DFT results

scandium indium gallium oxide ScIn2GaO6 (R3)
functional: WC
CBM effective mass: 0.27 m₀

NaLiTaNbO6 (R3)
functional: DFT (PBEsol)
CBM effective mass: 1.16 m₀

arsenic selenide (As2Se3) (C2/m)
functional: PBE+D3(BJ)
CBM effective mass: 0.21 m₀
experimental value: As2Se3 (phase not stated): electron mass = 0.36 m_e

gallium aluminum antimonide Ga4AlSb5 (Imm2)
functional: DFT (r2SCAN)
CBM effective mass: 0.04 m₀

ScGaYAlN4 (Pm)
functional: DFT (LDA)
CBM effective mass: 0.33 m₀

TiSiN2O (Cc)
functional: DFT (PBEsol)
remark: doubtful
CBM effective mass: 4.54 m₀

Rb2KAsCl3F3 (Fmm2)
functional: DFT (PBEsol)
remark: doubtful
CBM effective mass: 1.19 m₀

BaCa3F4Cl4 (I4mm)
functional: DFT (r2SCAN)
CBM effective mass: 0.64 m₀

GeSc2Se2S2 (Imm2)
functional: DFT (PBE)
CBM effective mass: 0.48 m₀

CaCdC2O6 (R-3)
functional: r2SCAN+rVV10
CBM effective mass: 0.81 m₀

lithium aluminum oxide (LiAlO2) (P4_12_12)
functional: DFT (r2SCAN)
CBM effective mass: 0.48 m₀

Li2GeSeS2 (Cc)
functional: DFT (PBEsol)
CBM effective mass: 0.46 m₀

Sn4Se5S3 (Cm)
functional: DFT (LDA)
remark: doubtful
CBM effective mass: 0.40 m₀

In2TeSe (R3m), sheet, 2 layers
functional: r2SCAN+D3(BJ)
CBM effective mass: 0.16 m₀

ZnPS3 (C2/m), sheet, 1 layer
functional: DFT (LDA)
CBM effective mass: 0.25 m₀

MgZnGe2O6 (R3)
functional: RPBE
CBM effective mass: 0.26 m₀

AlInGa2Zn2O8 (Pm)
functional: DFT (LDA)
CBM effective mass: 0.24 m₀

tantalum vanadium niobium oxide TaV2NbO10 (Amm2)
functional: SCAN
remark: doubtful
CBM effective mass: 1.25 m₀

Mg2Ti3SnO10 (Cm)
functional: DFT (PBE)
remark: doubtful
CBM effective mass: 2.68 m₀

Sn3SiC4 (P-43m)
functional: DFT (PBEsol)
CBM effective mass: 0.55 m₀

LiCa3MgB3N6 (R-3m)
functional: DFT (r2SCAN)
CBM effective mass: 0.41 m₀

rhombohedral chromium trichloride (R-3), isolated sheet, 2 monolayers
functional: rev-vdW-DF2
remark: doubtful
CBM effective mass: 4.98 m₀

stannous oxide (SnO) (Pmn2_1), isolated sheet, 2 monolayers
functional: rev-vdW-DF2
CBM effective mass: 0.41 m₀

HfGeSi4N8 (I-4)
functional: SCAN
CBM effective mass: 0.46 m₀